Simulation summary

A substitutional Mg impurity at the In site (site 3 of 4) in Sn3In4O12 [P1] (1-in-8 replacement) was studied in TM, where its net spin moment of the cell equals 1 μB and its largest spin moment on one atom equals 0.374 μB.